When a (112̄0) slab of Mg₂PBr (R3m, no. 160) (12.7 Å slab) is calculated with HSE06@PBE, the VBM depth below vacuum is 5.60 eV. When a nanosheet of InGaSe₂ (indium gallium selenide) (P3̄m1, no. 164) (2-layer stack) is calculated with DFT-LDA, the VBM depth below vacuum is 5.70 eV. We ran HSE06@PBE on the (11-20) surface of GaAlN2 (P3m1) (6.2 Å film) and found that its VBM depth below vacuum is 6.69 eV. We ran WC on a (112̄0) slab of Zn₅SeTe₄ (R3m, no. 160) (4.2 Å slab) and found that its VBM depth below vacuum is 5.55 eV.